DFT results

At the r²SCAN level, MgNb2S6Ti in Cm, monoclinic shows a maximum local magnetic moment of 0.27 μ_B, a magnetisation μ0M of 0.00 T, an abs(P(EF)) of 0.0 % and an energy advantage of parallel spin alignment over the best alternative arrangement of -7 meV per magnetic atom. According to HSE06, PdF2 in Pbca has a maximum local magnetic moment of 1.44 μ_B, a magnetisation μ0M of 0.00 T and an energy advantage of parallel spin alignment over the best alternative arrangement of -82 meV per magnetic atom. At the PBE level, Cl6Ni2Pd in P2_1/m, monoclinic shows a maximum local magnetic moment of 1.49 μ_B, a magnetisation μ0M of 0.31 T and an energy advantage of parallel spin alignment over the best alternative arrangement of 0.0 meV per magnetic atom. According to r²SCAN, CaTi2Se4 in C2/m has a maximum local magnetic moment of 0.81 μ_B, a magnetisation μ0M of 0.14 T, an abs(P(EF)) of 99 % and an energy advantage of parallel spin alignment over the best alternative arrangement of 0.0 meV per magnetic atom. At the r²SCAN level, Li2FeSiO4 (lithium iron silicate) in Pmn2_1, orthorhombic shows a maximum local magnetic moment of 3.26 μ_B, a magnetisation μ0M of 0.00 T and an energy advantage of parallel spin alignment over the best alternative arrangement of -6 meV per magnetic atom. According to r2SCAN+U, MnF3 in C2/c has a maximum local magnetic moment of 3.30 μ_B, a magnetisation μ0M of 0.92 T and an energy advantage of parallel spin alignment over the best alternative arrangement of 8 meV per magnetic atom. Experiment gives it an ordered moment of 4 μB (monoclinic, for Mn, neutron diffraction). At the r2SCAN+U level, LiNiO4Pt in Imma, orthorhombic (remark: the magnetic order is undecided) shows a maximum local magnetic moment of 1.10 μ_B, a magnetisation μ0M of 0.00 T and an energy advantage of parallel spin alignment over the best alternative arrangement of -0.5 meV per magnetic atom. At the r²SCAN level, Mn2Pd2SbTe in P-4m2, tetragonal shows a maximum local magnetic moment of 4.30 μ_B, a magnetisation μ0M of 0.87 T, an abs(P(EF)) of 56 % and an energy advantage of parallel spin alignment over the best alternative arrangement of 59 meV per magnetic atom.